Calculated properties

A pair made of a Cl atom occupying an O lattice site and a Ta atom occupying a Zr lattice site in monoclinic zirconium oxide in P21/c (charge 0, spin 1, on the O site with 3 Zr at a mean 2.09 Å, about C1 symmetry, nucleus: Ta with 6 O at 2.10 to 2.22 Å and 1 Cl at 2.36 Å, part of the defect and with the most spin) was studied in HSE06 hybrid DFT, where its Voronoi spin population of the atom equals 1.208 electrons, its PAW-sphere s spin population of the atom equals 0.135 electrons, its integrated p spin density inside the atomic PAW sphere equals 0.002 electrons, its d contribution to the site's PAW-sphere spin magnetisation equals 1.154 electrons and its f-electron spin density integrated over the atomic PAW sphere equals 0.001 electrons.
Within r2SCAN on HSE06 geometries, a pair made of substitutional In and substitutional S in silicon (charge 0, spin 1/2, about C3v symmetry, nucleus: Si with 4 Si at 2.35 to 2.36 Å, 5.86 Å from the atom with the most spin, mean of 3 alike) (remark: probably depends on the cell's size) is found to have a Voronoi spin population of the atom of 0.005 electrons.
An Ag atom occupying a Si lattice site in 4H-silicon carbide (4H polytype, charge +1, spin 1, on the hexagonal site of Si, about C1 symmetry, nucleus: Ag with 4 C at 2.12 to 2.15 Å, part of the defect, 2.14 Å from the atom with the most spin) was studied in DD-PBE0 on HSE06 geometries, where its Voronoi spin population of the atom equals 0.293 electrons.
Within HSE06 hybrid DFT, a Ru interstitial defect in alpha-aluminium oxide in R-3c (charge +1, spin 1/2, about Ci symmetry, nucleus: Al with 6 O at 1.84 to 1.97 Å, 3.67 Å from the atom with the most spin, mean of 2 alike) is found to have a Voronoi spin population of the atom of 0.001 electrons.
Within HSE06 hybrid DFT, a pair made of a Ga antisite on the As site and a Zn atom occupying a Ga lattice site in gallium(III) arsenide (charge 0, spin 1/2, about Cs symmetry, nucleus: Ga with 1 Ga at 2.40 Å and 3 As at 2.44 to 2.49 Å, 2.4 Å from the atom with the most spin) (remark: probably depends on the cell's size) is found to have a Voronoi spin population of the atom of -0.003 electrons, a PAW-sphere s spin population of the atom of -0.005 electrons, an integrated p spin density inside the atomic PAW sphere of -0.007 electrons and a d contribution to the site's PAW-sphere spin magnetisation of 0.005 electrons.
Within r2SCAN on HSE06 geometries, a pair made of a S atom occupying an O lattice site and a Sr atom occupying a Hf lattice site in baddeleyite-type hafnium dioxide (charge -1, spin 1/2, on the O site with 3 Hf at a mean 2.08 Å, about C1 symmetry, nucleus: Hf with 6 O at 2.02 to 2.21 Å and 1 S at 2.49 Å, 2.49 Å from the atom with the most spin) (remark: this charge is never the stable one) is found to have a Voronoi spin population of the atom of 0.000 electrons.
A pair made of a Mg atom occupying a Hf lattice site and a vacant O site in ordered Hf0.5Zr0.5O2 in Pc (polar orthorhombic phase, Hf and Zr in alternate (001) planes, charge +1, spin 1/2, on the O site with 2 Hf and 1 Zr at a mean 2.11 Å, about C1 symmetry, nucleus: Hf with 7 O at 2.03 to 2.28 Å, 3.16 Å from the atom with the most spin) was studied in DD-PBE0 on HSE06 geometries (remark: this charge is never the stable one), where its Voronoi spin population of the atom equals -0.004 electrons.
Within DD-PBE0 on HSE06 geometries, an Ir atom occupying a Si lattice site in beta-silicon nitride (charge 0, spin 1/2, about Cs symmetry, nucleus: Si with 4 N at 1.71 to 1.72 Å, 3.14 Å from the atom with the most spin) is found to have a Voronoi spin population of the atom of 0.007 electrons.
A Nb atom occupying a Ga lattice site in gallium(III) phosphide (charge +1, spin 1/2, about D2d symmetry, nucleus: P with 4 Ga at 2.35 to 2.37 Å, 5.94 Å from the atom with the most spin, mean of 4 alike) was studied in HSE06 hybrid DFT, where its Voronoi spin population of the atom equals -0.002 electrons and its integrated p spin density inside the atomic PAW sphere equals -0.001 electrons.
Within r2SCAN on HSE06 geometries, a pair made of a Fe atom occupying a Ga lattice site and a S atom occupying an O lattice site in beta-gallia (charge 0, spin 5/2, on the O site with 3 Ga at a mean 1.91 Å and the Ga site with 6 O at a mean 2.00 Å, about C1 symmetry, nucleus: Fe with 5 O at 1.94 to 2.15 Å and 1 S at 2.31 Å, part of the defect and with the most spin) is found to have a Voronoi spin population of the atom of 4.130 electrons.
A Mn atom occupying a Si lattice site in zincblende Si0.5Ge0.5 in F-43m (an ordered alloy, charge 0, spin 3/2, about C3v symmetry, nucleus: Ge with 3 Si at 2.37 to 2.40 Å and 1 Mn at 2.51 Å, 2.51 Å from the atom with the most spin, mean of 3 alike) was studied in r2SCAN on HSE06 geometries (remark: may be spin-contaminated; sensitive to the k-mesh), where its Voronoi spin population of the atom equals -0.161 electrons.
A pair made of a P atom occupying a Si lattice site and a P atom occupying a Si lattice site in disilicon dinitride oxide in Cmc21 (charge -1, spin 1/2, about C1 symmetry, nucleus: Si with 1 O at 1.62 Å and 3 N at 1.71 to 1.74 Å, 2.63 Å from the atom with the most spin) was studied in HSE06 hybrid DFT (remark: this charge is never the stable one), where its Voronoi spin population of the atom equals 0.017 electrons, its PAW-sphere s spin population of the atom equals 0.001 electrons, its integrated p spin density inside the atomic PAW sphere equals 0.003 electrons and its d contribution to the site's PAW-sphere spin magnetisation equals 0.004 electrons.